First-principles data

Q: What does r2SCAN ΔSCF on HSE06 geometries give for a Ga atom (bonded to 3 N at 1.88 to 1.89 Å; 0.0 Å from the defect's centre; 1.1 Å into the Al0.25Ga0.75N from the interface at the metal face (0001) of Al0.25Ga0.75N) at a Ga dangling bond (backed by three N) (charge +1; 1.1 Å into the Al0.25Ga0.75N from the interface at the metal face (0001) of Al0.25Ga0.75N) in a stack of Si₃N₄ on polar-face Al₀.₂₅Ga₀.₇₅N (remark: atoms' shifts narrowly missed their lab check; one small model of the interface)?
A: The change in the same atom's Ga 2p binding energy on introducing the defect is 1.33 eV.

Q: What does r2SCAN ΔSCF give for the nearest metal to an H on metal at an O vacancy holding one H (charge +1) in amorphous In-Ga-Zn-O (In:Ga:Zn = 3:1:1) (remark: not checked against measurements; a learned potential made the glass; without the cell's charged background, about 0.2 eV higher per unit of positive charge; some sites include a lasting rearrangement of the glass)?
A: The Ga 2p ⟨ΔE_b⟩ over 8 Ga sites (zero at the mean Ga binding energy of the film without defects) is 0.13 eV, the minimum Ga 2p core-level binding-energy shift over 8 Ga sites (relative to the Ga mean in the defect-free film) is -0.34 eV, the highest Ga 2p core-level shift among 8 Ga sites, relative to the mean Ga 2p binding energy of the defect-free film is 0.61 eV, the mean Ga 2p binding-energy shift of the 3 sites coordinated by 3 O and 1 H, referenced to the mean for Ga in the defect-free film is 0.04 eV, the mean Ga 2p binding-energy shift of the 5 sites coordinated by 4 O and 1 H, referenced to the mean for Ga in the defect-free film is 0.19 eV and the In 3d ⟨ΔE_b⟩ over 10 In sites (zero at the mean In binding energy of the film without defects) is 0.14 eV.

Q: What does LAK ΔSCF on r2SCAN geometries give for a Ga atom (with a share of the trapped electrons; neighbours O at 1.89, 1.91 and 2.04 Å; nearest metal In at 2.59 Å; 2.1 Å from the defect) at an O vacancy (charge 0; the missing O was bonded to 3 In and 1 Ga; nearest metals In at 1.7 Å, Ga at 2.1 Å, In at 2.3 Å, In at 2.4 Å and Ga at 3.0 Å) in amorphous In-Ga oxide (In:Ga = 1:2) (remark: not checked against measurements; a learned potential made the glass)?
A: The Ga 2p XPS binding energy shift vs. the mean over Ga atoms in the defect-free film is -0.24 eV.

Task: estimate the HSE06 ΔSCF result for a Ga atom (bonded to 3 N at 1.97 to 2.02 Å; 1.9 Å from the defect's centre; 3.4 Å into the Al0.25Ga0.75N from the interface at the Ga face (0001) of Al0.25Ga0.75N) at an N vacancy (charge 0; spin moment 1 μB; 4.0 Å into the Al0.25Ga0.75N from the interface at the Ga face (0001) of Al0.25Ga0.75N) in a stack of Al₂O₃ on (0001) Al₀.₂₅Ga₀.₇₅N (remark: atoms' shifts narrowly missed their lab check; one small model of the interface; the glass has partly ordered; the mean of any spin-split line).
Answer: change in the same atom's Ga 2p binding energy on introducing the defect -0.39 eV